Task: estimate the r²SCAN on r²SCAN+rVV10 geometries result for a surface Ga atom (bonded to 3 O, and to N of the adsorbate; 1.9 Å below the adsorbate-free surface's top heavy atom) beside reacted Ti(NMe2)4 (split into C6H18N3Ti (on O and Zn) and C2H6N (on Ga)) on bare amorphous InGaZnO4 (coverage 0.86 per nm²) (remark: one small patch, and a learned potential made the glass; other products may be lower).
Answer: Ga Bader charge (ground state) 1.80 e and QTAIM charge of Ga in the presence of the core hole, including the hole's charge 2.18 e

Task: estimate the rev-vdW-DF2 result for the band of the symmetric N-C stretch of CH3 bonded to N (mixed with the rock of CH3 bonded to N; 2 modes per cell) at the reacting site before the step O-Hf(C5H5)(NMe2)2* → O-HfH(C5H5)(NMe2)* + MeN=CH2 (earlier: HfCp(NMe2)3 binds at O-H and loses NMe2 as HNMe2) on Q³ α-cristobalite SiO₂(101) surface (4.9 SiOH nm⁻²) (1.6 nm² per periodic cell).
Answer: bond length averaged over the stretching bonds 1.463 angstrom